According to HSE, the point defect Li_i in hexagonal La2O3 (remark: a lower state may be missing; a less sure level; may be too shallow; r2SCAN misplaces the host's 4f levels; the carriers may be the host's own; the host's gap may be too narrow; this method missed its lab check) has a transition level above valence band (+1/0) of 4.81 eV and a transition level below conduction band (+1/0) of 0.47 eV.

At the LDA level, rutile TiO2 with 5 Sn for Ti in 8 formula units (one quasi-random cell, stress-free, space group Imm2, the ideal rutile cell's axes a ≤ b) (remark: the same calculation in PBEsol on the r2SCAN+rVV10 structure missed its lab check) shows an optical permittivity along a of 5.16, an optical permittivity along b of 5.16 and an optical permittivity along c of 5.96.